Computed values

At the r²SCAN on PBEsol geometries level, Si lattice sites left vacant at random in vanadium disilicide (VSi2) (space group #180) (concentration 5% on the silicon sublattice, 3.2 per 100 sites overall) shows an approximate V share of the projected DOS at the Fermi level of 93 % and an approximate Si share of the projected DOS at the Fermi level of 7 %.
At the r²SCAN on PBEsol geometries level, randomly located boron interstitial defects (B_i) in elemental tantalum (Ta) (space group #229) (N_defects/N_sites = 3.0/100) shows an approximate Ta share of the projected DOS at the Fermi level of 100 % and an approximate B share of the projected DOS at the Fermi level of 0.0 %.
At the r²SCAN on PBEsol geometries level, randomly located carbon interstitial defects (C_i) in nickel monoaluminide (NiAl) (space group #221) (2.8 defects/100 lattice sites, MLIP-chosen starting site) (remark: the interstitials may not be on their most stable site; many interstitials left their starting site) shows an approximate Ni share of the projected DOS at the Fermi level of 90 %, an approximate Al share of the projected DOS at the Fermi level of 8 % and an approximate C share of the projected DOS at the Fermi level of 2 %.
According to r²SCAN on PBEsol geometries, Rh65N35 in amorphous form (from a melt-quench simulation) (remark: some light atoms bonded to each other; partly a metal with trapped N2 molecules; not fully relaxed; a learned potential made the glass) has an approximate Rh share of the PDOS at E_F of 94 % and an approximate N share of the PDOS at E_F of 6 %.
According to r²SCAN on PBEsol geometries, randomly located hydrogen interstitial defects (H_i) in scandium trialuminide (Al3Sc) (space group #221) (2.9 defects per 100 lattice sites, starting position selected by DFT screening) (remark: the interstitials may not be on their most stable site) has an approximate Sc share of the projected DOS at the Fermi level of 70 %, an approximate Al share of the projected DOS at the Fermi level of 29 % and an approximate H share of the projected DOS at the Fermi level of 0.0 %.
According to r²SCAN on PBEsol geometries, randomly distributed P_Si substitutional defects in cobalt monosilicide (CoSi) (space group #198) (concentration 6% on the silicon sublattice, 3.1 per 100 sites overall) has an approximate Co share of the projected DOS at the Fermi level of 94 %, an approximate Si share of the projected DOS at the Fermi level of 5 % and an approximate P share of the projected DOS at the Fermi level of 1 %.
According to r²SCAN on PBEsol geometries, Sc20Al80 in amorphous form (from a melt-quench simulation) (remark: a learned potential made the glass) has an approximate Sc share of the PDOS at E_F of 65 % and an approximate Al share of the PDOS at E_F of 35 %.
According to r²SCAN on PBEsol geometries, randomly distributed O_N substitutional defects in hafnium(III) nitride (HfN) (space group #225) (concentration 6% on the nitrogen sublattice, 2.9 per 100 sites overall) has an approximate Hf share of the projected DOS at the Fermi level of 83 %, an approximate N share of the projected DOS at the Fermi level of 16 % and an approximate O share of the projected DOS at the Fermi level of 1 %.
At the r²SCAN on PBEsol geometries level, C lattice sites left vacant at random in tantalum(IV) carbide (TaC) (space group #225) (concentration 24% on the carbon sublattice, 12.0 per 100 sites overall) shows an approximate Ta share of the projected DOS at the Fermi level of 91 % and an approximate C share of the projected DOS at the Fermi level of 9 %.
At the r²SCAN on PBEsol geometries level, site-exchange disorder in Al3Ni5 (space group #65) (degree of long-range order η = 0.00, 1 for perfect order, 0 for a random alloy) (remark: a cell changed shape, which a film might not allow) shows an approximate Al share of the projected DOS at the Fermi level of 4 % and an approximate Ni share of the projected DOS at the Fermi level of 96 %.
At the r²SCAN on PBEsol geometries level, site-exchange disorder in Al2Lu (space group #227) (degree of long-range order η = 0.01, 1 for perfect order, 0 for a random alloy) (remark: the lattice partly rebuilt itself on relaxing; a cell changed shape, which a film might not allow) shows an approximate Lu share of the projected DOS at the Fermi level of 79 % and an approximate Al share of the projected DOS at the Fermi level of 21 %.
According to r²SCAN on PBEsol geometries, randomly placed Pt atoms on Al sites in Pt2Al3 (space group P-3m1) (6.0 per 100 lattice sites, or 10% of the Al sites) has an approximate Al share of the projected DOS at the Fermi level of 14 % and an approximate Pt share of the projected DOS at the Fermi level of 86 %.
According to r²SCAN on PBEsol geometries, amorphous W45B30N25 (melt-quenched) (remark: some light atoms bonded to each other; a learned potential made the glass) has an approximate W share of the PDOS at E_F of 86 %, an approximate B share of the PDOS at E_F of 7 % and an approximate N share of the PDOS at E_F of 7 %.
According to r²SCAN on PBEsol geometries, randomly located nitrogen interstitial defects (N_i) in copper (Cu) (space group #225) (N_defects/N_sites = 5.8/100) has an approximate Cu share of the projected DOS at the Fermi level of 93 % and an approximate N share of the projected DOS at the Fermi level of 7 %.
According to r²SCAN on PBEsol geometries, Zr lattice sites left vacant at random in zirconium trialuminide (Al3Zr) (space group #139) (D023 phase, concentration of 23% on the Zr sublattice, or 5.8 per 100 total lattice sites) has an approximate Zr share of the projected DOS at the Fermi level of 63 % and an approximate Al share of the projected DOS at the Fermi level of 37 %.
According to r²SCAN on PBEsol geometries, randomly located hydrogen interstitial defects (H_i) in molybdenum (Mo) (space group #229) (N_defects/N_sites = 12.0/100) has an approximate Mo share of the projected DOS at the Fermi level of 100 % and an approximate H share of the projected DOS at the Fermi level of 0.0 %.
At the r²SCAN on PBEsol geometries level, Si lattice sites left vacant at random in iridium monosilicide (IrSi) (space group #62) (concentration 12% on the silicon sublattice, 6.0 per 100 sites overall) (remark: a cell changed shape, which a film might not allow) shows an approximate Si share of the projected DOS at the Fermi level of 11 % and an approximate Ir share of the projected DOS at the Fermi level of 89 %.
According to r²SCAN on PBEsol geometries, randomly distributed Si_Mo substitutional defects in moly disilicide (MoSi2) (space group #139) (concentration 10% on the molybdenum sublattice, 3.2 per 100 sites overall) has an approximate Mo share of the projected DOS at the Fermi level of 68 % and an approximate Si share of the projected DOS at the Fermi level of 32 %.
At the r²SCAN on PBEsol geometries level, randomly located nitrogen interstitial defects (N_i) in elemental ruthenium (Ru) (space group #194) (N_defects/N_sites = 12.0/100) shows an approximate Ru share of the projected DOS at the Fermi level of 98 % and an approximate N share of the projected DOS at the Fermi level of 2 %.
At the r²SCAN on PBEsol geometries level, randomly distributed Si_Ti substitutional defects in pentatitanium trisilicide (Ti5Si3) (space group #193) (concentration 10% on the titanium sublattice, 6.2 per 100 sites overall) shows an approximate Ti share of the projected DOS at the Fermi level of 96 % and an approximate Si share of the projected DOS at the Fermi level of 4 %.
According to r²SCAN on PBEsol geometries, Mo54Si36C10 in amorphous form (from a melt-quench simulation) (remark: a learned potential made the glass) has an approximate Mo share of the PDOS at E_F of 94 %, an approximate Si share of the PDOS at E_F of 4 % and an approximate C share of the PDOS at E_F of 1 %.
According to r²SCAN on PBEsol geometries, randomly distributed O_N substitutional defects in zirconium(III) nitride (ZrN) (space group #225) (concentration 6% on the nitrogen sublattice, 2.9 per 100 sites overall) has an approximate Zr share of the projected DOS at the Fermi level of 83 %, an approximate N share of the projected DOS at the Fermi level of 16 % and an approximate O share of the projected DOS at the Fermi level of 1 %.
According to r²SCAN on PBEsol geometries, randomly located nitrogen interstitial defects (N_i) in copper dialuminide (CuAl2) (space group #140) (N_defects/N_sites = 6.2/100) has an approximate Cu share of the projected DOS at the Fermi level of 54 %, an approximate Al share of the projected DOS at the Fermi level of 41 % and an approximate N share of the projected DOS at the Fermi level of 6 %.
According to r²SCAN on PBEsol geometries, randomly located oxygen interstitial defects (O_i) in ruthenium monoaluminide (RuAl) (space group #221) (N_defects/N_sites = 2.8/100) has an approximate Ru share of the projected DOS at the Fermi level of 100 %, an approximate Al share of the projected DOS at the Fermi level of 0.0 % and an approximate O share of the projected DOS at the Fermi level of 0.0 %.
At the r²SCAN on PBEsol geometries level, randomly distributed Al_Ni substitutional defects in Al3Ni (space group #62) (concentration 25% on the nickel sublattice, 6.2 per 100 sites overall) (remark: many defects may have changed form on relaxing; a cell changed shape, which a film might not allow) shows an approximate Al share of the projected DOS at the Fermi level of 44 % and an approximate Ni share of the projected DOS at the Fermi level of 56 %.
At the r²SCAN on PBEsol geometries level, Si lattice sites left vacant at random in hafnium disilicide (HfSi2) (space group #63) (concentration 9% on the silicon sublattice, 5.9 per 100 sites overall) shows an approximate Hf share of the projected DOS at the Fermi level of 74 % and an approximate Si share of the projected DOS at the Fermi level of 26 %.
According to r²SCAN on PBEsol geometries, randomly placed Ge atoms on Si sites in NiSi (space group Pnma) (6.2 per 100 lattice sites, or 12% of the Si sites) has an approximate Ni share of the projected DOS at the Fermi level of 80 %, an approximate Si share of the projected DOS at the Fermi level of 17 % and an approximate Ge share of the projected DOS at the Fermi level of 4 %.
At the r²SCAN on PBEsol geometries level, Mo lattice sites left vacant at random in trimolybdenum silicide (Mo3Si) (space group #223) (concentration 8% on the molybdenum sublattice, 6.2 per 100 sites overall) shows an approximate Si share of the projected DOS at the Fermi level of 3 % and an approximate Mo share of the projected DOS at the Fermi level of 97 %.
At the r²SCAN on PBEsol geometries level, randomly distributed Si_Ta substitutional defects in ditantalum silicide (Ta2Si) (space group #140) (concentration 9% on the tantalum sublattice, 6.2 per 100 sites overall) shows an approximate Ta share of the projected DOS at the Fermi level of 97 % and an approximate Si share of the projected DOS at the Fermi level of 3 %.
At the r²SCAN on PBEsol geometries level, randomly distributed C_N substitutional defects in tantalum heminitride (Ta2N) (space group #164) (concentration 18% on the nitrogen sublattice, 6.1 per 100 sites overall) shows an approximate Ta share of the projected DOS at the Fermi level of 95 %, an approximate N share of the projected DOS at the Fermi level of 4 % and an approximate C share of the projected DOS at the Fermi level of 1 %.
According to r²SCAN on PBEsol geometries, randomly placed C atoms on Si sites in TiSi2 (space group Fddd) (11.9 per 100 lattice sites, or 18% of the Si sites) (remark: the lattice partly rebuilt itself on relaxing) has an approximate Ti share of the projected DOS at the Fermi level of 81 %, an approximate Si share of the projected DOS at the Fermi level of 15 % and an approximate C share of the projected DOS at the Fermi level of 4 %.
According to r²SCAN on PBEsol geometries, randomly distributed Si_W substitutional defects in pentatungsten trisilicide (W5Si3) (space group #140) (concentration 10% on the tungsten sublattice, 6.2 per 100 sites overall) has an approximate Si share of the projected DOS at the Fermi level of 4 % and an approximate W share of the projected DOS at the Fermi level of 96 %.